Within PET-OMAD-S (machine-learned potential), a Ta_{Mo}^0 center in MoTaC2 (P-6m2) (36-atom host supercell, chemical potentials taken from the elemental phases) is found to have an E_f of 0.01 eV.